DFT results

We ran r²SCAN on tetragonal Sr$_{2}$Au$_{3}$Zn$_{4}$In (space group P$\bar{4}$m2, no. 115) and found that its mean Bader basin volume V$_{Bader}$ of Sr is 19.3 Å^3, its mean Bader basin volume V$_{Bader}$ of Au is 28.6 Å^3, its mean Bader basin volume V$_{Bader}$ of Zn is 17.1 Å^3 and its mean Bader basin volume V$_{Bader}$ of In is 23.7 Å^3.
When tetragonal Sr$_{5}$Mg$_{4}$Ag (space group P4/mmm, no. 123) is calculated with r²SCAN, the mean Bader basin volume V$_{Bader}$ of Sr is 24.9 Å^3, the mean Bader basin volume V$_{Bader}$ of Mg is 46.4 Å^3 and the mean Bader basin volume V$_{Bader}$ of Ag is 42.9 Å^3.
When monoclinic Ca$_{3}$Ga$_{2}$Al$_{4}$ (space group C2/m, no. 12) is calculated with r²SCAN, the mean Bader basin volume V$_{Bader}$ of Ca is 14.8 Å^3, the mean Bader basin volume V$_{Bader}$ of Ga is 32.7 Å^3 and the mean Bader basin volume V$_{Bader}$ of Al is 23.6 Å^3.
We ran r2SCAN+rVV10 on monoclinic LaAgTe$_{2}$ (space group P2/m, no. 10) and found that its mean Bader basin volume V$_{Bader}$ of Ag is 23.3 Å^3, its mean Bader basin volume V$_{Bader}$ of La is 23.3 Å^3 and its mean Bader basin volume V$_{Bader}$ of Te is 43.4 Å^3.
When monoclinic C$_{9}$H$_{7}$NO$_{4}$ (space group P2$_{1}$, no. 4) is calculated with r2SCAN+rVV10, the mean Bader basin volume V$_{Bader}$ of C is 9.6 Å^3, the mean Bader basin volume V$_{Bader}$ of H is 5.1 Å^3, the mean Bader basin volume V$_{Bader}$ of O is 16.4 Å^3 and the mean Bader basin volume V$_{Bader}$ of N is 7.0 Å^3.
We ran r²SCAN on hexagonal ZrGaAl (space group P$\bar{6}$m2, no. 187) and found that its mean Bader basin volume V$_{Bader}$ of Zr is 16.2 Å^3, its mean Bader basin volume V$_{Bader}$ of Ga is 25.7 Å^3 and its mean Bader basin volume V$_{Bader}$ of Al is 11.8 Å^3.
We ran r²SCAN on tetragonal Ti$_{2}$Pd$_{2}$Cu$_{2}$InGa (space group P$\bar{4}$m2, no. 115) and found that its mean Bader basin volume V$_{Bader}$ of Ti is 10.3 Å^3, its mean Bader basin volume V$_{Bader}$ of Pd is 19.3 Å^3, its mean Bader basin volume V$_{Bader}$ of Cu is 14.4 Å^3, its mean Bader basin volume V$_{Bader}$ of In is 17.5 Å^3 and its mean Bader basin volume V$_{Bader}$ of Ga is 13.9 Å^3.
We ran r²SCAN on rhombohedral Ba$_{2}$Sr(AsO$_{4}$)$_{2}$ (space group R$\bar{3}$m, no. 166) and found that its mean Bader basin volume V$_{Bader}$ of Ba is 22.1 Å^3, its mean Bader basin volume V$_{Bader}$ of Sr is 17.8 Å^3, its mean Bader basin volume V$_{Bader}$ of As is 7.6 Å^3 and its mean Bader basin volume V$_{Bader}$ of O is 15.2 Å^3.
When SrYCuTe3 (space group P21/m) is calculated with r2SCAN+rVV10, the mean Bader basin volume V$_{Bader}$ of Sr is 20.3 Å^3, the mean Bader basin volume V$_{Bader}$ of Y is 16.1 Å^3, the mean Bader basin volume V$_{Bader}$ of Cu is 15.6 Å^3 and the mean Bader basin volume V$_{Bader}$ of Te is 43.6 Å^3.
We ran r2SCAN+rVV10 on 1T-HfTe$_{2}$ and found that its mean Bader basin volume V$_{Bader}$ of Hf is 14.8 Å^3 and its mean Bader basin volume V$_{Bader}$ of Te is 38.9 Å^3.
When hexagonal Zr$_{4}$InPN$_{2}$ (space group P$\bar{6}$m2, no. 187) is calculated with r²SCAN, the mean Bader basin volume V$_{Bader}$ of Zr is 13.8 Å^3, the mean Bader basin volume V$_{Bader}$ of In is 28.5 Å^3, the mean Bader basin volume V$_{Bader}$ of P is 21.1 Å^3 and the mean Bader basin volume V$_{Bader}$ of N is 13.0 Å^3.
We ran r²SCAN on rhombohedral La$_{3}$Ni$_{8}$In (space group R3m, no. 160) and found that its mean Bader basin volume V$_{Bader}$ of La is 19.1 Å^3, its mean Bader basin volume V$_{Bader}$ of Ni is 14.1 Å^3 and its mean Bader basin volume V$_{Bader}$ of In is 18.1 Å^3.
When monoclinic FeP$_{5}$O$_{15}$ (space group P2$_{1}$/m, no. 11) is calculated with r2SCAN+U+rVV10, the mean Bader basin volume V$_{Bader}$ of Fe is 7.3 Å^3, the mean Bader basin volume V$_{Bader}$ of P is 2.8 Å^3 and the mean Bader basin volume V$_{Bader}$ of O is 16.8 Å^3.
We ran r2SCAN+U+rVV10 on C10H28Co2N2O18 (space group P-1) and found that its mean Bader basin volume V$_{Bader}$ of N is 6.4 Å^3, its mean Bader basin volume V$_{Bader}$ of H is 3.2 Å^3, its mean Bader basin volume V$_{Bader}$ of Co is 9.3 Å^3, its mean Bader basin volume V$_{Bader}$ of C is 6.4 Å^3 and its mean Bader basin volume V$_{Bader}$ of O is 15.9 Å^3.
When tetragonal Ag$_{4}$Zn$_{15}$Al (space group P4/mmm, no. 123) is calculated with r²SCAN, the mean Bader basin volume V$_{Bader}$ of Ag is 17.8 Å^3, the mean Bader basin volume V$_{Bader}$ of Zn is 14.2 Å^3 and the mean Bader basin volume V$_{Bader}$ of Al is 12.1 Å^3.
When orthorhombic MnTiO$_{4}$ (space group Cccm, no. 66) is calculated with r2SCAN+U, the mean Bader basin volume V$_{Bader}$ of Mn is 6.6 Å^3, the mean Bader basin volume V$_{Bader}$ of Ti is 6.9 Å^3 and the mean Bader basin volume V$_{Bader}$ of O is 13.0 Å^3.